trigonal zirconium tin platinum selenide (Zr2SnPtSe8) in P3m1, As substitutional on Se (As_Se) (site 3 of 8), 1 in every 32 substituted | PET-OMAD-S+D3(BJ) (machine-learned potential) | ΔE_sub: 1.67 eV